DFT results

amorphous In-Ga-Zn-O (In:Ga:Zn = 1:3:6), O atom (bonded to 2 Ga and 1 Zn; 2.65 Å from the defect) at an O vacancy holding two H (charge 0; as two H on metals; the missing O was bonded to 2 Ga and 1 Zn; nearest metals Ga at 1.8 Å, Ga at 1.9 Å, Zn at 2.5 Å, Ga at 2.6 Å and Zn at 3.2 Å) by r²SCAN (remark: such values missed their lab check; a learned potential made the glass) → ¹⁷O quadrupole coupling constant (C_Q) 5.35 MHz, EFG asymmetry parameter η 0.36
unpassivated germanium (100) in the p(2×2) tilted-dimer structure, Mg atom (in C5H5Mg; bonded to 5 C, and to 2 Ge of the surface) of the adsorbed product of the step MgCp2 → Mg(C5H5)* + C5H5*, areal coverage of 0.78 per square nanometer by r²SCAN ΔSCF on r²SCAN+rVV10 geometries (remark: not checked against measurements; the product may have lower forms) → Mg 2p3/2 core-level binding-energy shift relative to Mg with 10 C neighbours in gaseous bis(cyclopentadienyl)magnesium -1.60 eV, initial-state part of the Mg 2p3/2 shift (relative to Mg bonded to 10 C in gaseous MgCp2) 0.74 eV, final-state (screening) part of the Mg 2p3/2 shift (relative to Mg bonded to 10 C in gaseous MgCp2) -2.34 eV
initially bare rutile GeO2(110) surface at HF coverage of 1.9 nm⁻², simulation cell with a 1.07 nm² cross-section parallel to the surface by r²SCAN+rVV10 (remark: sensitive to the slab's thickness) → number of broken back bonds per cell 0
hexagonal La2O3 (P-3m1), interstitial O, net spin 0 μB at charge 0 and 1 μB at charge -1, in a metastable form at charge -1 by HSE06 (remark: one charge is never the lowest (negative U)) → mass-weighted lattice relaxation ΔQ between the 0 and -1 charge states 2.74 amu^½ Å, largest atomic displacement between the 0 and -1 charge states 0.10 angstrom
regular O atom near the interface of amorphous SiO2 on rutile SnO2(101), 0.3 Å into the rutile SnO2 from interface 1, total charge +1, reaction: O-H → H on another O, sought towards the channel's middle by r²SCAN (remark: one path at one site in one model; the reactants have a lower arrangement; not checked against measurements) → activation barrier in the forward direction 0.33 eV, energy change of the reaction (products minus reactants) -0.84 eV
pristine NiO(100) surface, ligand transfer O* + CCl4 → O-CCl3* + Cl*, which hands Cl to a top Ni atom (originally bonded to 5 O), simulation cell with a 1.38 nm² cross-section parallel to the surface by r²SCAN+rVV10 (remark: not checked against measurements; a spin crossing wasn't calculated; its electronic state is in doubt; other bonds change too) → E_a (relative to an intermediate) 1.32 eV, energy of the transition state relative to the isolated reactants 0.31 eV, reverse barrier 2.14 eV, overall barrier (largest rise from any state to a later one) 1.32 eV
H2* on TaSi2(10-12) (Si-terminated) with 15.7 H per nm² pre-adsorbed, 1.53 nm² of surface per periodic cell by rev-vdW-DF2 (remark: the surface itself rearranges; the layer rearranges into a lower form than its reference; the search may have missed a lower arrangement of the layer) → d(H–H) in the adsorbate 0.75 angstrom
Si-doped AlN (P63mc, 6.25% of Al sites substituted, 3.0×10²¹ cm⁻³), neutral impurities periodically arranged on sites of 3m symmetry, undoped crystal's r2SCAN cell dimensions, no spin-orbit interaction by TASK on r²SCAN geometries (remark: not checked against measurements; another form is close in energy, and other methods may prefer it; its carriers are neither clearly free nor bound) → shift of the valence band maximum on doping, referenced to the host atomic cores -0.054 eV, spectral weight retained by the valence band edge 95 %, Si contribution to the valence band maximum 0.8 %